Calculated properties

Calculations on Y on Al's site next to interstitial N in wurtzite AlN in P63mc (charge 0, spin 1/2, about Cs symmetry, nucleus: N with 4 Al at 1.88 to 1.91 Å, 2.79 Å from the atom with the most spin, mean of 2 alike) with r2SCAN on HSE06 geometries (remark: in a test radical the isotropic part was over 25% off the all-electron value) yield a ¹⁴N Fermi contact hyperfine constant of 6.34 MHz and an axial part b of the ¹⁴N hyperfine interaction (A∥ = a_iso + 2b) of 1.72 MHz.